{"compound": "orthorhombic K2CrVF10 (potassium chromium vanadium fluoride)", "space_group": "Pmc2_1", "method": "PBE+U", "atomic volume [Å³ per atom]": 15.7}